DFT results

SnHfGe₂Si₄O₁₆ [C2, monoclinic]; r2SCAN (remark: doubtful: it includes the strain energy of another functional's geometry); SnGeSi₂O₈–HfGeSi₂O₈ mixing energy (C2 endmembers as reference): 0.275 meV per atom